When Ru₄Rh₂CoNiAl₈ (Cmmm, no. 65) is calculated with GGA-PBEsol, the density is 7.653 g/cm³, the mean nearest-neighbour distance is 2.530 angstrom, the unit cell dimension a is 5.898 angstrom, the unit-cell parameter b is 11.72 angstrom, the cell parameter along the c axis is 5.924 angstrom and the mean interatomic distance between nickel and its 14 nearest neighbouring atoms is 2.717 angstrom. When ordered SrZr₀.₅Ti₀.₅O₃ (Fm-3m, no. 225) is calculated with LDA, the density is 5.407 g/cm³, the mean nearest-neighbour distance is 2.119 angstrom, the unit cell dimension a is 7.959 angstrom and the mean interatomic distance between strontium and its 12 nearest neighbouring atoms is 2.814 angstrom. We ran GGA-PBEsol on ordered Sn₀.₂₅Si₀.₅Ge₀.₂₅ (Fmm2, no. 42) and found that its density is 4.066 g/cm³, its mean nearest-neighbour distance is 2.445 angstrom, its unit cell dimension a is 4.040 angstrom, its unit-cell parameter b is 9.685 angstrom, its cell parameter along the c axis is 10.34 angstrom and its mean interatomic distance between silicon and its 4 nearest neighbouring atoms is 2.452 angstrom. We ran GGA-PBEsol on ordered Mg₀.₅Cd₀.₂₅Zn₀.₂₅S (Pm, no. 6) and found that its density is 3.310 g/cm³, its mean nearest-neighbour distance is 2.394 angstrom, its unit cell dimension a is 6.475 angstrom, its unit-cell parameter b is 3.979 angstrom, its cell parameter along the c axis is 6.907 angstrom and its interaxial angle β in the conventional cell is 90.04 deg. When ordered HfSi₀.₅Ge₀.₅O₄ (Fmm2, no. 42) is calculated with GGA-PBEsol, the density is 3.293 g/cm³, the mean nearest-neighbour distance is 1.750 angstrom, the unit cell dimension a is 5.722 angstrom, the unit-cell parameter b is 14.99 angstrom, the cell parameter along the c axis is 13.78 angstrom and the mean interatomic distance between silicon and its 4 nearest neighbouring atoms is 1.629 angstrom. When Al3Ga3AsP5 (Cm) is calculated with GGA-PBEsol, the density is 3.477 g/cm³, the mean nearest-neighbour distance is 2.368 angstrom, the unit cell dimension a is 16.90 angstrom, the unit-cell parameter b is 3.886 angstrom, the cell parameter along the c axis is 7.770 angstrom and the interaxial angle β in the conventional cell is 103.3 deg. When ordered Ba₀.₅Sr₀.₅TiO₃ (Fm-3m, no. 225) is calculated with LDA, the density is 5.791 g/cm³, the mean nearest-neighbour distance is 2.116 angstrom, the unit cell dimension a is 7.818 angstrom, the mean interatomic distance between strontium and its 12 nearest neighbouring atoms is 2.764 angstrom and the mean interatomic distance between barium and its 12 nearest neighbouring atoms is 2.764 angstrom. When Pt₃PdBiSb₇ (R3, no. 146) is calculated with GGA-PBE, the density is 10.17 g/cm³, the mean nearest-neighbour distance is 2.714 angstrom, the unit cell dimension a is 9.393 angstrom, the cell parameter along the c axis is 11.23 angstrom, the mean interatomic distance between bismuth and its 4 nearest neighbouring atoms is 2.831 angstrom and the mean interatomic distance between antimony and its 4 nearest neighbouring atoms is 2.760 angstrom. We ran GGA-PBE on Ga5N2PSbAs (Cm) and found that its density is 5.397 g/cm³, its mean nearest-neighbour distance is 2.159 angstrom, its unit cell dimension a is 19.49 angstrom, its unit-cell parameter b is 3.704 angstrom, its cell parameter along the c axis is 5.352 angstrom and its interaxial angle β in the conventional cell is 105.7 deg. When Rb4MoSe3S (R3m) is calculated with GGA-PBE, the density is 3.482 g/cm³, the mean nearest-neighbour distance is 2.867 angstrom, the unit cell dimension a is 9.878 angstrom, the cell parameter along the c axis is 11.97 angstrom, the mean S NN distance is 2.286 angstrom and the mean Se NN distance is 2.468 angstrom. We ran GGA-PBEsol on ordered SnPb₃Se₂.₅TeS₀.₅ (Pm, no. 6) and found that its density is 7.713 g/cm³, its mean nearest-neighbour distance is 2.953 angstrom, its unit cell dimension a is 8.707 angstrom, its unit-cell parameter b is 4.326 angstrom, its cell parameter along the c axis is 12.36 angstrom and its interaxial angle β in the conventional cell is 90.64 deg. When ordered HgSe₀.₂₅Te₀.₂₅S₀.₅ (Pmm2, no. 25) is calculated with GGA-PBEsol, the density is 7.811 g/cm³, the mean nearest-neighbour distance is 2.611 angstrom, the unit cell dimension a is 4.320 angstrom, the unit-cell parameter b is 8.647 angstrom, the cell parameter along the c axis is 6.106 angstrom and the mean interatomic distance between tellurium and its 4 nearest neighbouring atoms is 2.784 angstrom. We ran r²SCAN on ordered MgZnSi₀.₅Ge₀.₅S₄ (C2/m, no. 12) and found that its density is 3.313 g/cm³, its mean nearest-neighbour distance is 2.366 angstrom, its unit cell dimension a is 12.54 angstrom, its unit-cell parameter b is 7.249 angstrom, its cell parameter along the c axis is 7.227 angstrom and its interaxial angle β in the conventional cell is 125.1 deg. We ran GGA-PBEsol on Ga₅N₂Sb₃ (C2, no. 5) and found that its density is 6.189 g/cm³, its mean nearest-neighbour distance is 2.182 angstrom, its unit cell dimension a is 11.84 angstrom, its unit-cell parameter b is 5.423 angstrom, its cell parameter along the c axis is 8.474 angstrom and its interaxial angle β in the conventional cell is 133.0 deg. When YCoNi4 (Cmmm) is calculated with GGA-PBEsol, the density is 8.103 g/cm³, the mean nearest-neighbour distance is 2.446 angstrom, the unit cell dimension a is 4.869 angstrom, the unit-cell parameter b is 8.249 angstrom, the cell parameter along the c axis is 3.904 angstrom and the mean interatomic distance between nickel and its 6 nearest neighbouring atoms is 2.401 angstrom. We ran GGA-PBE on gallium tantalate (Cmc2₁, no. 36) and found that its density is 6.714 g/cm³, its mean nearest-neighbour distance is 1.906 angstrom, its unit cell dimension a is 3.728 angstrom, its unit-cell parameter b is 16.15 angstrom, its cell parameter along the c axis is 5.172 angstrom and its mean interatomic distance between gallium and its 7 nearest neighbouring atoms is 2.319 angstrom. We ran GGA-PBEsol on ordered MgGe₀.₅Sn₀.₂₅Si₀.₂₅N₂ (P1, no. 1) and found that its density is 4.342 g/cm³, its mean nearest-neighbour distance is 1.891 angstrom, its unit cell dimension a is 5.188 angstrom, its unit-cell parameter b is 5.556 angstrom, its cell parameter along the c axis is 6.651 angstrom and its mean interatomic distance between silicon and its 4 nearest neighbouring atoms is 1.762 angstrom. We ran GGA-PBEsol on ordered Zn₀.₂₅Cd₀.₇₅ (Immm, no. 71) and found that its density is 8.191 g/cm³, its mean nearest-neighbour distance is 2.796 angstrom, its unit cell dimension a is 2.877 angstrom, its unit-cell parameter b is 4.630 angstrom, its cell parameter along the c axis is 12.26 angstrom and its mean interatomic distance between zinc and its 12 nearest neighbouring atoms is 3.064 angstrom. We ran r²SCAN on La₄Zr₂SiO₁₂ (R-3, no. 148) and found that its density is 6.596 g/cm³, its mean nearest-neighbour distance is 2.037 angstrom, its unit cell dimension a is 5.655 angstrom, its cell parameter along the c axis is 26.12 angstrom, its mean interatomic distance between zirconium and its 6 nearest neighbouring atoms is 2.109 angstrom and its mean interatomic distance between silicon and its 6 nearest neighbouring atoms is 1.832 angstrom. We ran GGA-PBEsol on RhCu₂Ag (P2/m, no. 10) and found that its density is 10.50 g/cm³, its mean nearest-neighbour distance is 2.632 angstrom, its unit cell dimension a is 4.546 angstrom, its unit-cell parameter b is 2.654 angstrom, its cell parameter along the c axis is 4.725 angstrom and its interaxial angle β in the conventional cell is 110.4 deg. When Ti₂TaVGe₂Si₆ (C2, no. 5) is calculated with GGA-PBEsol, the density is 6.346 g/cm³, the mean nearest-neighbour distance is 2.522 angstrom, the unit cell dimension a is 8.553 angstrom, the unit-cell parameter b is 8.232 angstrom, the cell parameter along the c axis is 4.767 angstrom and the interaxial angle β in the conventional cell is 90.06 deg. We ran LDA on YSc2AlO6 (R3) and found that its density is 4.528 g/cm³, its mean nearest-neighbour distance is 1.979 angstrom, its unit cell dimension a is 5.246 angstrom, its cell parameter along the c axis is 13.93 angstrom, its mean interatomic distance between aluminum and its 6 nearest neighbouring atoms is 1.944 angstrom and its mean interatomic distance between scandium and its 6 nearest neighbouring atoms is 2.099 angstrom. We ran GGA-PBEsol on GdCo₃Ni₂ (Cmmm, no. 65) (remark: not the ground state) and found that its density is 9.451 g/cm³, its mean nearest-neighbour distance is 2.441 angstrom, its unit cell dimension a is 4.901 angstrom, its unit-cell parameter b is 8.318 angstrom, its cell parameter along the c axis is 3.891 angstrom and its mean interatomic distance between nickel and its 6 nearest neighbouring atoms is 2.421 angstrom. We ran GGA-PBE on ordered InSb₀.₂₅As₀.₇₅ (P-43m, no. 215) and found that its density is 5.389 g/cm³, its mean nearest-neighbour distance is 2.708 angstrom, its unit cell dimension a is 6.285 angstrom, its mean interatomic distance between arsenic and its 4 nearest neighbouring atoms is 2.694 angstrom and its mean interatomic distance between antimony and its 4 nearest neighbouring atoms is 2.808 angstrom.